Calculated properties

bare Mo(110), reaction C5H14NSi* + H2O → SiMe3(NMe2) + OH* at a full inhibitor layer of (dimethylamino)trimethylsilane (bound by SiMe3(NMe2) → SiC5H14N* + ½ H2; 2.0 per nm²), 1.54 nm² cell | r2SCAN+rVV10 | H–C separation at the saddle point for the bond that forms 1.45 Å | dTS(O–H) of the bond cleaved in the reaction 1.18 Å | shorter of the two scissile carbon–molybdenum bond distances at the transition state 2.44 Å | longer of the two scissile C–Mo bond lengths in the TS geometry 3.78 Å | dTS(N–Mo) of the bond cleaved in the reaction 2.46 Å | lower bound on the imaginary frequency along the reaction coordinate at the transition state 1109 cm^-1
gaseous PEt, name: ethylphosphorus | ωB97X-D3(BJ) | P(center)–C(ligand) distance 1.838 Å
zincblende GeSi (space group F-43m), selenium replacing germanium, ordered model, charge +1, 1 unpaired electron, no free-carrier scattering, 1e20 defects/cm³ | r2SCAN + T-matrix and Boltzmann transport (remark: this method missed its lab check on dopants that give free carriers; leaves out scattering by the defect's spin or reorientation; the real, disordered material conducts heat much less well) | phonon thermal conductivity at 300 K with the defect's mass mismatch but unchanged force constants 126 W/(m·K) | κL (300 K, defect IFC perturbation only) 40.1 W/(m·K)
amorphous In-Ga-Zn oxide (In:Ga:Zn = 1:3:6), O atom (bonded to 1 Ga and 3 Zn; 2.85 Å from the defect) at interstitial H (charge -1; as a hydroxyl; nearest metals Zn at 2.5 Å, Ga at 2.5 Å, In at 2.6 Å, Zn at 2.6 Å and Zn at 2.9 Å) | HSE06 on r2SCAN geometries (remark: such values missed their lab check; a learned potential made the glass; metals trap two of the electrons, and in HSE06 such forms are almost never as stable as charge +1; includes a lasting rearrangement of the glass) | nuclear quadrupole coupling constant C_Q of ¹⁷O -3.00 MHz
amorphous InGaZnO4 with an areal OH density of 6.9 groups/nm², reaction O-SiH2(NHtBu)* + H2O → O-SiH2(OH)* + tBuNH2 (co-reactant's ligand exchange; following O-H* + SiH2(NHtBu)2 → O-SiH2(NHtBu)* + tBuNH2; the grafted Si is bonded to one O of the surface), 1.16 nm² cell | r2SCAN+rVV10 (remark: one patch of a glass that a learned potential made) | zero-point energy correction to the activation energy from the adsorbed state -0.05 eV | ZPE correction to the transition state energy, referenced to the separated reactants 0.07 eV | zero-point correction to E_ads before reaction 0.12 eV | zero-point vibrational energy (ZPVE) correction to the reaction energy between separated reactants and separated products 0.10 eV
H interstitial in an Pt(111)/amorphous Al2O3/Pt(111) stack, 1.1 Å from the electrode's outer plane at interface 1, 9.9×10¹³ per cm² | LAK (remark: one site in one model; run without spin) | number of electrons donated to the metal gate by the defect, Bader partitioning -0.05 | charge state of the H atom by Bader charge partitioning -0.03 e
HfZrO4 (space group Cmmm), gallium replacing hafnium | DD-RSH-CAM (remark: this charge state isn't settled) | shortest Ga–O separation, defect charge +2 1.82 Å | Ga displacement from the ideal lattice site, charge state +2 0.51 Å | shortest Ga–O separation, defect charge 0 1.95 Å | Ga displacement from the ideal lattice site, charge state 0 0.14 Å | shortest Ga–O separation, defect charge -1 2.04 Å | Ga displacement from the ideal lattice site, charge state -1 0.01 Å
m-HfO2, fluorine replacing oxygen, threefold O site, charge -1 | HSE06 | minimum principal value of the onsite force-constant tensor Φii of the fluorine atom 3.6 eV/Å² | on-site IFC of F (intermediate axis) 8.3 eV/Å² | on-site spring constant k_max of fluorine in the direction of greatest stiffness 16.6 eV/Å²